InGaZnO4 (amorphous, low density, 5.53 g/cm³), O atom (bonded to 2 In and 1 Ga; 3.54 Å from the defect) at interstitial H (charge +1; as a hydroxyl; nearest metals Ga at 2.5 Å, In at 2.7 Å, In at 2.7 Å, In at 2.8 Å and Zn at 3.1 Å)
functional: LAK on r2SCAN geometries
remark: such values missed their lab check; a learned potential made the glass
electric quadrupole coupling constant C_Q of the O-17 nucleus: 5.01 MHz